Simulation summary

## AsCd2Ge2P3 [C2], (100) facet
DFT-r2SCAN results
surface energy: 0.76 J/m²

## PdBe2 [P-62m]
DFT-r2SCAN results
energy of formation: -0.22 eV per atom

## tetragonal spinel Cu2GeO4
r²SCAN+U results
free path beyond which half of the heat is carried at 300 K by the Boltzmann equation in r2SCAN+U: 69.6 nm
share of the heat-carrying phonons' scattering that is by four-phonon collisions at 300 K by the Boltzmann equation in r2SCAN+U: 11.3 %
rise in the lattice thermal conductivity in r2SCAN+U at 300 K with one isotope of each element: 1.8 %

## W3MoTe8 [P63/mmc], temperature: 300
r²SCAN+rVV10 results
lattice thermal conductivity along c at 300 K by the Boltzmann equation in r2SCAN: 2.52 W/(m K)